r²SCAN+rVV10 gives Tl2BaSnTe4 (I-42m) a net magnetic moment μ of 0.00 μB per atom.